Simulation summary

hydroxylated α-cristobalite SiO2(101) (single silanols, 4.9 OH/nm²), band of the Si-O stretch of OH bonded to Si (mixed with the motion of the slab's own bonds; bend of OH bonded to Si; one mode per cell) at the reacting site before the step O-HfCl3* + H2S → O-HfCl2(SH)* + HCl (earlier: HfCl4 binds at O-H and loses Cl as HCl), computational cell 1.6 nm² in area
functional: PBEsol
average length of the stretching bonds: 1.628 angstrom

amorphous Si2N2O with 1.7 NH2, 3.4 OH and 3.4 NH per nm², reaction Ru(tmm)(CO)3 → Ru(tmm)(CO)2* + CO (Ru(tmm)(CO)3 = tricarbonyl(trimethylenemethane)ruthenium), 1.18 nm² cell
functional: ωB97M-V//r2SCAN+rVV10
remark: r2SCAN+rVV10 missed its lab check on barriers; its edge-sharing tetrahedra may be unusually reactive; one patch of a glass that a learned potential made; the slab has a lower form
barrier height measured from the adsorbed state: 1.66 eV
ΔETS (vs. separated reactants): 0.88 eV

amorphous Al2O3/amorphous SiO2 heterostructure, O atom (bonded to 1 Si at 1.61 Å and 1 Al at 1.72 Å with an angle of 122°; 4.0 Å from the defect's centre; 0.8 Å into the amorphous SiO2 from the interface) at interstitial H (charge -1; 0.3 Å into the amorphous SiO2 from the interface) in a stack
functional: PBEsol ΔSCF on HSE06 geometries
remark: atoms' shifts narrowly missed their lab check; one small model of the interface; includes a wider rearrangement of the stack; atoms move off their sites; includes this model's interface dipole
O 1s final-state shift, referenced to the mean peak position in the interior of the pristine amorphous Al2O3: 0.30 eV

gas-phase dissociation Ir(thd)(CO)2⁺ → Ir(CO)2 + thd⁺ (rearranged), thd: 2,2,6,6-tetramethyl-3,5-heptanedionato
functional: ωB97M-V//ωB97X-D3(BJ)
remark: not checked against measurements
dissociation energy at 0 K: 2.73 eV

aqueous [Sr(H2PO4)(H2O)7]⁺, square antiprismatic, singlet, ligand bound by 1 phosphoryl O, protonated at phosphoryl O ×2; ligand, in any protonation state: phosphate
functional: B3LYP-D4/C-PCM with no outer waters
oxygen–hydrogen bond length for the most positive hydrogen: 0.972 angstrom
zero-point vibrational energy: 532.3 kJ mol⁻¹
CN(Sr): 8

wurtzite AlN (P63mc), Si on N's site, charge 0, spin 1/2, about C1 symmetry, nucleus: Al with 3 N at 1.85 to 1.89 Å and 1 Si at 2.26 Å, 2.26 Å from the atom with the most spin
functional: HSE06
remark: the isotropic part lacks core polarization
principal ²⁷Al hyperfine coupling of smallest magnitude: 74.9 MHz
intermediate-magnitude principal value of the ²⁷Al hyperfine tensor: 76.2 MHz
principal ²⁷Al hyperfine coupling of largest magnitude: 125 MHz

monoclinic hafnium oxide (P21/c), defect pair of Hf-site Zr and interstitial H, charge -1, atom: Hf with 1 H at 2.00 Å and 7 O at 2.05 to 2.30 Å, 2.0 Å from the defect
functional: r2SCAN ΔSCF
remark: such values missed their lab check, which had only other elements; the frozen core may make Hf's shifts 10 to 20% too large
change in hafnium 4f binding energy from its perfect-crystal value: -0.52 eV
initial-state Hf 4f binding-energy shift with respect to the pristine crystal: -0.36 eV
final-state contribution to the Hf 4f core-level shift relative to the perfect crystal: -0.16 eV

oxygen-vacancy–fluorine complex near the interface of an amorphous HfO2 film on amorphous In3GaZn2O8, d_int = 0.1 Å (in a-HfO2, from interface #1)
functional: HSE06
remark: one site in one model; a lower structure may be missing; not checked against measurements
Eb(F) at EF = EV of a-In3GaZn2O8 (vs. free F atom, Eb > 0 means bound): 2.16 eV
F binding energy with EF at midgap of a-In3GaZn2O8 (free-atom reference, positive = bound): 3.29 eV
dissociation energy for release of a free F atom, EF = E_CBM of a-In3GaZn2O8: 4.42 eV